Computed values

Hf3WC4 (space group Pm-3m) was studied in PET-OMAD-S (machine-learned potential), where its formation energy equals -0.75 eV/atom.
Within GGA-PBEsol, LiHfNO (space group Pmmn) is found to have a formation energy of -2.31 eV/atom.
Within r²SCAN, PbGe3Si6 (space group Imm2) is found to have a formation energy of 0.11 eV/atom.
Ga5As3Sb2 (space group R3m) was studied in vdW-DF3-opt1 (remark: doubtful: it includes the strain energy of another functional's geometry), where its formation energy equals -0.20 eV/atom.
Within LDA, VPtAl (space group F-43m) (remark: doubtful: it includes the strain energy of another functional's geometry) is found to have a formation energy of -0.52 eV/atom.
Cs5AuO2S (space group P4/mmm) was studied in r²SCAN, where its formation energy equals -1.15 eV/atom.
LaPdGe2Si (space group I4mm) was studied in OFR2, where its formation energy equals -0.72 eV/atom.
Within LDA, β-Ag2Se (remark: doubtful: it includes the strain energy of another functional's geometry) is found to have a formation energy of 0.02 eV/atom. Measurements on it find a formation enthalpy of -9 kcal/mol (298 K).
Cd5MgSe4Te2 (space group P3m1) was studied in GGA-PBEsol, where its formation energy equals -0.60 eV/atom.
Within r²SCAN+rVV10, ordered Si2.5Ge0.5C2 (space group I-4m2) (remark: doubtful: it includes the strain energy of another functional's geometry) is found to have a formation energy of -0.05 eV/atom.
ordered TaIn0.5Al0.5 (space group I-4m2) was studied in MACE-MPA-0 (machine-learned potential), where its formation energy equals 0.08 eV/atom.
Within PET-MAD-S 1.6+D3(BJ) (machine-learned potential), LiCd2InTeSe3 (space group Cm) is found to have a formation energy of -0.83 eV/atom.
Within HSE06, MoInOCl4 (space group C2) (remark: doubtful: it includes the strain energy of another functional's geometry) is found to have a formation energy of -1.16 eV/atom.
Ga2AlP2As (space group P3m1) was studied in PBEsol+D3(BJ), where its formation energy equals -0.35 eV/atom.
LiTaIrAl (space group F-43m) was studied in HSE06 (remark: doubtful: it includes the strain energy of another functional's geometry), where its formation energy equals -0.84 eV/atom.
MnBi2O6 (space group P-31m) was studied in HSE06 (remark: not the ground state; doubtful), where its formation energy equals -0.92 eV/atom.
Mg2Si2PSb3 (space group C2) was studied in GGA-PBEsol, where its formation energy equals -0.10 eV/atom.
BaAg2MoS4 (space group I222) was studied in HSE06 (remark: not the ground state), where its formation energy equals -0.83 eV/atom.
Au5Cu (space group P4/mmm) was studied in LDA, where its formation energy equals -0.03 eV/atom.
Within HSE06, FeCo2Ga4 (space group I4/mmm) (remark: doubtful) is found to have a formation energy of 0.02 eV/atom.
TiMoC (space group P31m) was studied in GGA-PBEsol, where its formation energy equals -0.56 eV/atom.
Within r²SCAN, Cd3Al2Se6 (space group R3) is found to have a formation energy of -0.86 eV/atom.
Within GGA-PBEsol, Ti3NbCN3 (space group Pmm2) is found to have a formation energy of -1.55 eV/atom.
Sc2Zr2Au (space group I4/mmm) was studied in rev-vdW-DF2, where its formation energy equals -0.33 eV/atom.